At the PBEsol level, the (101) SrCo2As2 surface (I4/mmm, tetragonal) (11.1-Å-thick slab) shows an E_vac − EF of 4.31 eV. According to PBE+D3(BJ), a two-dimensional crystal of HfTaSe2Te2 (Pm, monoclinic) (1 layer thick) (remark: doubtful) has a DOS near EF (about ±0.2 eV) of 0.502 states/eV per atom. At the PBE level, As at the S position (next to 6 Mg) in Cd4Mg2S3Se3 (P-3m1, trigonal) (1 of 9 replaced) (remark: doubtful) shows a substitution energy of 2.71 eV. At the LDA level, N at the O position in Cs2O (Pnnm, orthorhombic) (1 of 8 replaced) shows a net spin magnetic moment per cell of 1 μ_B and a highest spin magnetic moment among all atomic sites of 0.839 μ_B. According to rev-vdW-DF2, the (010) HfTiN2 surface (Pmmn, orthorhombic) (8.8-Å-thick slab) has a surface energy per unit area of 1.84 J/m2. At the PET-OMat-S (machine-learned potential) level, a neutral W-on-Mo antisite (site 2 of 2) in WMoN2 (Cm, monoclinic) (vs. pure elements, 24 atoms/cell) shows a formation energy of 0.40 eV. At the PBEsol level, the (010) SnSi4C2Ge3 surface (Cm, monoclinic) (7.3-Å-thick slab) shows an IP of 4.75 eV. According to PBEsol, neutral interstitial Li in fcc Li (calculated in a cell of 36 atoms) has a largest displacement of a host atom of 1.184 Å. At the rVV10 level, GeS (R3m) shows a K0 of 41 GPa. As measured, GeS (alpha-SnS type, Pnma) has a bulk modulus of 40.7 GPa. At the r²SCAN level, Sr2Pd3Pt (R-3m, rhombohedral) shows a DOS near EF (about ±0.4 eV) of 0.435 states/eV per atom and a mixing enthalpy with respect to Fd-3m SrPt2 and Fd-3m SrPd2 of -8.360 meV/atom. At the PET-OMat-S (machine-learned potential) level, the (110) surface of SrHf5 (P2/m) (8.3 Å film) shows a surface energy per unit area of 1.04 J/m2. According to LDA, the (001) orthorhombic CrB surface (10.1-Å-thick slab) (remark: doubtful: it includes the strain energy of another functional's geometry) has a surface energy per unit area of 4.58 J/m2. According to r²SCAN+rVV10, the (10-10) surface of wurtzite AlN (P63mc) (13.5 Å film) has an IP of 5.90 eV. When AlN (P63mc) is measured, the ionisation energy is 9.5 eV (air-exposed epitaxial film, unchanged after sputter and anneal, synchrotron ARUPS). At the PBEsol level, the (11-20) WZ GaAs surface (10.0-Å-thick slab) shows an E_vac − E_CBM of 3.92 eV. Measurements on GaAs (F-43m) find an electron affinity of 4.07 eV (p-type). At the LDA level, a two-dimensional crystal of AgNO2 (Imm2, orthorhombic) (layer count 2) shows a cleaving energy of 0.68 J/m2. According to PBE, the (010) Sb4Se3Te3 surface (C2/m, monoclinic) (6.2-Å-thick slab) has an E_vac − E_CBM of 4.75 eV.